First-principles data

HSEsol predicts that Bi2MgCd2I3Br9 [P31m] has a magnetization M of 0.0 μ_B/atom.

r2SCAN+rVV10 gives the (10-13) surface of K2Br [P63/mmc] a surface energy γ of 0.2 J m⁻².

r2SCAN gives LiTlBaMgCrO4(AsO4)(PO4) [No. 147] a magnetization M of 0.0 μ_B/atom.

r2SCAN predicts that Ca2MgN2 (130) [No. 36] has a surface energy γ of 1.1 J m⁻².

r2SCAN+rVV10 gives KTe4 [No. 14] a ρ_calc of 4.79 g/cc and a cohesive energy of the solid of 2.56 eV per atom.

r2SCAN predicts that magnetoplumbite-type PbAl12O19 has a mean atomic volume of 9 Å^3/atom.

SCAN predicts that ThMn2SiC [No. 63] has a mean atomic volume of 15 Å^3/atom.

PBEsol gives Hf9Si8N16 [C2/m] a formation energy of -1.3 eV per atom.

derived from HSE06, and from the study of doping limits (r2SCAN, against HSE06's band edges) predicts that Li3Ga5N6 [No. 160] has a separation of the n-type and p-type Fermi-level pinning energies of 0.49 eV.

r2SCAN predicts that LuNi4Sn [No. 216] has a ρ_calc of 10.56 g/cc, an energy relative to competing phases of 8 meV/atom, a cohesive energy of the solid of 4.73 eV per atom and a DOS at the Fermi level of 0.69 per eV per atom.

r2SCAN gives Hf4Ta2Sn3C4 [No. 194] a formation energy of -0.7 eV per atom.

G₀W₀@r2SCAN (with r2SCAN's spin-orbit coupling added) gives ZrW2O8 [No. 2] a calculated smallest direct gap from G0W0 with spin-orbit coupling of 4.24 eV and a calculated Eg,dir − Eg (G0W0+SOC) of 1.02 eV.

r2SCAN gives Ni2Ga3 [No. 8] a magnetization M of 0.0 μ_B/atom.

r2SCAN predicts that Ti11SnO24 [No. 162] has a Wulff-averaged surface energy of 0.88 J m⁻², a proportion of the equilibrium particle surface occupied by the dominant facet type of 88 %, a flatness of the Wulff construction of 1.2, an elongation of the equilibrium morphology of 1, a sphericity of the Wulff shape of 0.91 and a 5 nm particle formation energy of -3.081 eV per atom.

r2SCAN gives Ni2N [No. 123] a mean atomic volume of 9 Å^3/atom.

r2SCAN gives Ba2RhPd [No. 164] a formation energy of -0.4 eV per atom.

r2SCAN gives Zr25O30SeS19 (001) [No. 79] a surface energy γ of 0.4 J m⁻².

HSE06 predicts that RaSi2S5 [No. 227] has a calculated minimum direct energy gap of 3.84 eV and a calculated band-gap energy (incl. SOC) of 3.80 eV.

r2SCAN predicts that Dy3Os4Zn5Al7 [No. 194] (remark: 4f levels left out) has a calculated band-gap energy of 0.0 eV.

r2SCAN+U gives Mg2HfTiO6 [No. 146] a magnetization M of 0.0 μ_B/atom.

r2SCAN gives ZnBeO2 [No. 92] a ρ_calc of 4.73 g/cc, an energy relative to competing phases of 56 meV/atom and a cohesive energy of the solid of 4.96 eV per atom.

r2SCAN+rVV10 gives the (210) surface of Ba2BiAlSeS4 [Pnma] a surface energy γ of 0.5 J m⁻².

r2SCAN gives FeAl [No. 11] (no spin) a ρ_calc of 5.90 g/cc, a cohesive energy of the solid of 4.11 eV per atom and a DOS at the Fermi level of 1.073 per eV per atom. As measured, FeAl (Pm-3m) has a density of 5.56 g/cm³.

r2SCAN predicts that Ba4ZnO (100) [No. 63] has a r2SCAN E_ads(NH3, molecular) of -0.70 eV.

the study of adsorption in HSE06 (starting from r2SCAN's structures) predicts that ReAu11Bi6Sb12Te6 (10-11) [No. 147] has a HSE06 adsorption energy of COOH of -0.74 eV, a COOH adsorption energy minus HCOO adsorption energy with the HSE06 hybrid functional of 0.09 eV and a HSE06 adsorption energy of HCOO of -0.83 eV.

r2SCAN+rVV10 gives Ba2InSb2F (110) [No. 19] a surface energy γ of 0.7 J m⁻².

r2SCAN gives Sr2RuH6 [Fm-3m] a rigidity modulus of 35 GPa and a tensile modulus of 85 GPa.

the study of adsorption in HSE06+D4 (starting from r2SCAN's structures) gives Y2Ge2O7 (110) [No. 12] (slab: large) an E_ads of OH (HSE06+D4) of 1.88 eV.

r2SCAN gives Lu3Si2 [P4/mbm] (remark: the magnetic order is undecided) a maximum local magnetic moment of 0.05 μB, a magnetisation μ0M of 0.03 T, a spin polarization ratio at the Fermi energy (absolute value) of 1 % and an energy of the lowest non-ferromagnetic order relative to the ferromagnetic state of 0.0 meV per magnetic atom.

r2SCAN+U+rVV10 gives Cu3O4 [No. 12] a bulk elastic modulus of 137 GPa.

r2SCAN gives AcSCl [No. 216] a band gap temperature coefficient near 300 K at fixed lattice (r2SCAN phonons) of -1.134 meV/K.

HSE06 gives CaBe2Te2 [No. 166] a calculated band-gap energy of 0.0 eV.